[PBEsol ΔSCF on r²SCAN+rVV10 geometries] Ir(111) with a quarter monolayer of O adsorbed at fcc hollows in a (2×2) pattern, Co atom (bonded to 5 C and Co) of intact adsorbed dicobalt hexacarbonyl tert-butylacetylene, surface coverage 0.98 nm⁻² (remark: its lab check passed, but had no case like this; its calibration, in a metal, may not carry over; at best metastable, as a reacted form is lower; less sure for a transition metal in a compound): Fermi-referenced Co 2p3/2 XPS binding energy calibrated to a single measured peak = 780.02 eV
[LAK ΔSCF on r²SCAN geometries] a-In–Ga–Zn–O with cation ratio In:Ga:Zn = 3:1:2, Ga atom (neighbours O at 1.85, 1.91, 1.96, 1.98 and 2.00 Å; nearest metal Zn at 2.95 Å; 2.64 Å from the defect) at interstitial H (charge +1; as a hydroxyl; nearest metals Zn at 2.4 Å, In at 2.5 Å, Ga at 2.6 Å, Ga at 2.9 Å and In at 2.9 Å) (remark: not checked against measurements; a learned potential made the glass; includes a lasting rearrangement of the glass; without the cell's charged background, about 0.2 eV higher per unit of positive charge): Ga 2p chemical shift in binding energy, referenced to the average of all Ga sites in the defect-free film = -0.50 eV
[LC-ωPBE-D3(BJ)/SMD//B3LYP-D4 with no outer waters] the aqueous conversion of [Co(C2H4NO2)(H2O)4]⁺ (octahedral, quartet, ligand bound by 1 amine N and 1 carboxyl O) to [Co(C2H4NO2)(H2O)3]⁺ (trigonal bipyramidal, quartet, ligand bound by 1 amine N and 1 carboxyl O), balanced by liquid water; ligand, in any protonation state: glycinate (remark: not checked against measurements): ΔG°(25 °C) = 11.8 kJ mol⁻¹
[HISS] N dangling bond (backed by three Ga) near the interface of SiO2 on the polar faces of Al0.25Ga0.75N, 0.9 Å into the Al0.25Ga0.75N from interface 2, the N face, (000-1), of Al0.25Ga0.75N against SiO2, total charge 0, reaction: N• + H2 → N-H + H (remark: one path at one site in one model; not checked against measurements): ΔE_rxn = -0.44 eV
[HSE06 on r²SCAN geometries] single Ru impurity atom in amorphous BN with sp² bonding, average of the lowest-energy sites of the cells (remark: not checked against measurements; the glass is a bond-switching model; this method may prefer other sites): (+/2+) double donor level above the valence band = 0.60 eV, (0/+) donor level above the valence band = 1.64 eV
[transition-state theory on HSE06-D3(BJ)//r²SCAN+rVV10] hydroxylated monoclinic ZrO2(-111) with 4.5 bridging OH nm⁻², reaction [C2H5O]* + Hf(NMe2)4 → NMe2* + [C2H5O]Hf(NMe2)3 (Hf(NMe2)4 = tetrakis(dimethylamido)hafnium) at a full inhibitor layer of ethanol (bound by EtOH + OH* → C2H5O* + H2O; 4.5 per nm²), supercell area 1.33 nm², p_gas = 10 Pa (remark: not checked against measurements; from a constrained structure, not a true saddle; other bonds change too; with estimated vibrations): log10 of the net rate per site in s⁻¹ at 150 °C, ignoring competing reactions = -17.5, log10 of the net rate per site in s⁻¹ at 250 °C, ignoring competing reactions = -15.7, log10 of the net rate per site in s⁻¹ at 350 °C, ignoring competing reactions = -14.5
[r²SCAN with semicore states] amorphous oxide of In and Zn in the atomic ratio 1:3, O atom (bonded to 2 In and 2 Zn at 2.00 to 2.34 Å), pristine structure from quench run 4 (remark: such values missed their lab check; a learned potential made the glass): NQCC C_Q for ¹⁷O = -1.57 MHz
[PBEsol (partly with r²SCAN force constants) + Boltzmann transport (3- and 4-phonon and isotope scattering)] cadmium telluride (CdTe), T = 300 K, BTE-RTA: frequency below which phonons contribute 10% of κ_L = 0.27 THz, frequency below which phonons contribute 50% of κ_L = 0.72 THz, frequency below which phonons contribute 90% of κ_L = 1.6 THz
[PBE0-D3(BJ)//ωB97X-D3(BJ)] the gas-phase dissociative electron attachment e⁻ + PhCHO → C7H5O (SMILES O=[C]c1ccccc1) + H⁻, parent molecule: benzaldehyde (remark: not checked against measurements): thermochemical threshold at 0 K = 3.15 eV
[ωB97M-V//ωB97X-D3(BJ)] gaseous Sc(NH2), name: amidoscandium (remark: not a one-electron transition, so may not be a spectrum's first strong band): scandium 4s content of the orbital vacated by vertical electron removal = 75 %, scandium 3d content of the orbital vacated by vertical electron removal = 16 %, proportion of the orbital vacated on vertical ionisation lying outside the occupied shells of the free atoms = 8 %, root-mean-square (RMS) radius of the orbital from which the electron is removed in vertical ionization = 1.9 angstrom
[r²SCAN+rVV10] amorphous Al2O3 with 7.2 F per nm², F atom (bonded to Al of the surface) of intact adsorbed NF3, coverage 0.90 per nm² (remark: one small patch, and a learned potential made the glass; the surface is metastable, as it has a lower form; partly dissociated, with a bond stretched by over 18%; at best metastable, as a reacted form is lower): F–Al bond length to the surface = 1.93 angstrom, vertical position with respect to the top non-H surface atom prior to adsorption = 0.0 angstrom
[RPBE//r²SCAN+rVV10] F-containing amorphous HfO2 (restructured, HF uptake of 5.0 molecules nm⁻²), simulation cell with a 1.20 nm² cross-section parallel to the surface (remark: a rebuilt layer, which a real surface needn't reach; one patch of a glass that a learned potential made): shift of the vacuum level from the unmodified surface, relative to the potential deep in the slab = -0.08 eV
[LAK on r²SCAN geometries] amorphous oxide of Ga and Zn in the atomic ratio 1:1, Zn atom (bonded to 4 O at 1.93 to 2.04 Å), pristine structure from quench run 2 (remark: such values missed their lab check; a learned potential made the glass): ⁶⁷Zn quadrupolar coupling constant C_Q = 13.5 MHz
[r²SCAN with HSE06 band edges] zinc-blende GeSi in F-43m, interstitial Al atom (Al_i), growth conditions chosen to minimise the dopant's formation energy, Al chemical potential 0 eV referenced to the element (remark: a lower state may be missing; the defect may not keep this charge in a larger cell; an unsure finite-size correction; not checked against measurements): E_form at the VBM (q = +3) = 3.28 eV
[HSE06 ΔSCF on r²SCAN+rVV10 geometries] am-SiO2 with a surface OH concentration of 4.1 per nm², surface Si atom (bonded to 4 O, and to O of the adsorbate; 1.4 Å below the adsorbate-free surface's top heavy atom) beside intact adsorbed Ti(OMe)4, surface coverage 0.69 nm⁻² (remark: its lab check passed, but had no case like this; one small patch, and a learned potential made the glass; the surface is metastable, as it has a lower form): Si 2p3/2 core-level binding energy (CLBE, from the surface's pre-adsorption vacuum level, aligned to one measured peak) = 109.13 eV, Si 2p3/2 core-level shift with respect to the substrate line = 0.22 eV
[LC-ωPBE-D3(BJ)/SMD//B3LYP-D4] HF-promoted Si–N hydrolysis of the silicon nitride model cluster Si(NH2)3-NHSiH3 in water, 1 M etchant, 3 more waters treated explicitly, associative channel (remark: this method missed its lab check; in ωB97M-V/SMD it lies below a neighboring minimum, so is no barrier from that side): Gibbs free energy change from the isolated reactants to the second transition state (involving 2 H transfers) at 25 °C = 7.4 kJ mol⁻¹
[DFT-r2SCAN] a-In–Ga–Zn–O with cation ratio In:Ga:Zn = 1:3:6, O atom (bonded to 2 In, 1 Ga and 1 Zn; 2.57 Å from the defect) at an O vacancy holding one H (charge +1; as H on metal; the missing O was bonded to 2 In, 1 Ga and 1 Zn; nearest metals In at 1.8 Å, Zn at 2.2 Å, Ga at 2.2 Å, In at 2.5 Å and Zn at 3.4 Å) (remark: not checked against measurements; a learned potential made the glass; includes a lasting rearrangement of the glass; without the cell's charged background, about 0.2 eV higher per unit of positive charge; with the core hole its sign may differ): initial-state ΔBE(O 1s) vs. the O mean in the defect-free film = -0.22 eV, O 1s BE shift (initial state only, same atom, defective minus pristine) = 0.29 eV
[r²SCAN ΔSCF on r²SCAN+rVV10 geometries] am-InGaZnO4 with a surface OH concentration of 6.9 per nm², F atom (in F6Mo; bonded to Mo; one of 3 alike) of reacted MoF6 (turned into F6MoO (with O from the slab, on In and Zn)), surface coverage 0.86 nm⁻² (remark: not checked against measurements; one small patch, and a learned potential made the glass; the surface is metastable, as it has a lower form; other products may be lower; less sure, as electrons probably drifted into a level that the hole pulls down): F 1s core-electron binding energy shift (ΔCEBE) relative to F bound to Mo in an isolated MoF6 molecule = -3.26 eV, final-state relaxation contribution to the F 1s chemical shift from fluorine bonded to molybdenum in the free MoF6 molecule = -1.12 eV
[DFT-r2SCAN] zinc-blende ZnS in F-43m, P hopping between interstitial positions, path: the lowest for long-range travel, charge -1 (remark: a rival form or path lies close; not checked against measurements): volume of migration, defined as +∂E_m/∂p = 0.5 Å³, dE_m/dε for in-plane biaxial strain, (001) plane (ε > 0 in tension, min. over orientations) = -46 meV/%, highest slope of migration energy vs. tensile biaxial strain in the (001) plane among hop orientations = 63 meV/%, smallest signed change in migration barrier per unit tensile strain over all orientations, uniaxial stress along [110] = -35 meV/%, highest change in migration barrier per unit tensile strain over all orientations, uniaxial stress along [110] = 71 meV/%
[optB88-vdW//rev-vdW-DF2] H2O + I → HI + OH reaction with all species adsorbed on Mo(110) (remark: the same calculation in rev-vdW-DF2 missed its lab check): reaction barrier referenced to the separately adsorbed reactants = 1.22 eV
[HSE06+D3(BJ)//r²SCAN+rVV10] a 2-atom Rh cluster on bare Si(100), with buckled dimers (p(2×2)), lowest form found, including any reaction with the surface (remark: the same calculation in r2SCAN+rVV10 missed its lab check; an atom lies within the surface; includes the cost of raising sunken adatoms to the surface; it reacts with the surface, and a lower structure may well be missing; the program warned about an electronic state): energy gain per atom on clustering of isolated adatoms (positive if clustering is favorable) = 0.10 eV
[HSE06 on r²SCAN geometries] a-In–Ga–Zn–O with cation ratio In:Ga:Zn = 1:3:2, Zn atom (neighbours O at 1.92, 1.93, 1.96 and 2.08 Å; nearest metal Zn at 2.78 Å; 3.02 Å from the defect) at interstitial H (charge 0; as H on metal; nearest metals In at 2.2 Å, Ga at 2.7 Å, Ga at 2.9 Å, Zn at 3.0 Å and Zn at 3.0 Å) (remark: a learned potential made the glass; the isotropic part lacks core polarization; this form is never the stable one in HSE06): ⁶⁷Zn isotropic hyperfine parameter A_iso = -4.3 MHz, ⁶⁷Zn HFC tensor principal value of least magnitude = -4.1 MHz, ⁶⁷Zn hyperfine coupling A_yy (intermediate-magnitude principal value) = -4.3 MHz, ⁶⁷Zn HFC tensor principal value of greatest magnitude = -4.4 MHz
[HSE06 + Boltzmann transport with a constant mean free path] Ba2 Ge4 Pd5 in Cmce, r2SCAN-relaxed structure, c < a < b (remark: the same calculation in r2SCAN missed its lab check; so anisotropic that a polycrystal's value can lie far from the mean): ordinary Hall effect (OHE) coefficient in a weak a-axis magnetic field at 295 K (negative for electrons) = -0.252 ×10⁻¹⁰ m³/C, low-field Hall coefficient R_0 for H ∥ b at T = 295 K = 5.50 ×10⁻¹⁰ m³/C, low-field ordinary Hall coeff. (295 K, B ∥ c, n-type negative) = 2.64 ×10⁻¹⁰ m³/C, direction-averaged ordinary low-field Hall coefficient R_H at 295 K (negative for electrons) = 2.63 ×10⁻¹⁰ m³/C
[r²SCAN+rVV10] 180° domain wall of (010) orientation in Hf0.917La0.042Ta0.042O2 in its polar orthorhombic Pca2_1 structure, tetragonal pattern uninterrupted at the wall, in-register polar layers, 216-site random-alloy model, one configuration only (remark: not checked against measurements): mean barrier for the wall to move one step, held flat (with oxygen staying in its cation tetrahedron) = 103 mJ/m²